{"formula": "Cs3Mn8O17", "sg": "C2/m", "xc": "PBE+U", "largest local spin magnetic moment μ_spin [μB]": 3.600}
{"formula": "LaFe2GaSn2", "sg": "P21/m", "xc": "DFT-PBE", "largest local spin magnetic moment μ_spin [μB]": 1.780}
{"formula": "CrFeO3", "sg": "R-3", "case": "+2.4% axial strain in the [0001] direction", "xc": "DFT-PBE", "largest local spin magnetic moment μ_spin [μB]": 3.757, "strain energy [meV per atom]": 3.189, "axial stress under uniaxial loading (tensile positive) [GPa]": 4.381}
{"formula": "NaCoGe2O6", "sg": "C222", "xc": "PBE+U", "largest local spin magnetic moment μ_spin [μB]": 3.030}
{"formula": "In3V5O14", "sg": "P31m", "xc": "PBE+U", "largest local spin magnetic moment μ_spin [μB]": 0.000}
{"formula": "HfMoTiO6", "sg": "P3m1", "xc": "DFT (LDA)", "remark": "doubtful", "largest local spin magnetic moment μ_spin [μB]": 1.043}
{"formula": "LaYFe2O6", "sg": "P-3m1", "xc": "DFT-r2SCAN", "remark": "not the ground state", "largest local spin magnetic moment μ_spin [μB]": 3.637}
{"formula": "Ba3MgCrO6", "sg": "C2/c", "xc": "PBE+U", "largest local spin magnetic moment μ_spin [μB]": 2.090}
{"formula": "PtCoTaAs3", "sg": "Pmc21", "xc": "DFT-PBE", "largest local spin magnetic moment μ_spin [μB]": 0.000}
{"formula": "MgMn2Se3", "sg": "Cmcm", "case": "biaxially strained by +3% in the (001) plane, cell otherwise fixed", "xc": "DFT-PBE", "largest local spin magnetic moment μ_spin [μB]": 4.088, "strain energy [meV per atom]": 15.13, "⟨σ∥⟩ (tension positive) [GPa]": 3.941}
{"formula": "VCuCl2F", "sg": "P2/m", "xc": "HSEsol", "remark": "not the ground state", "largest local spin magnetic moment μ_spin [μB]": 2.669}
{"formula": "LaNi4B", "sg": "P6/mmm", "xc": "DFT-PBE", "largest local spin magnetic moment μ_spin [μB]": 0.000}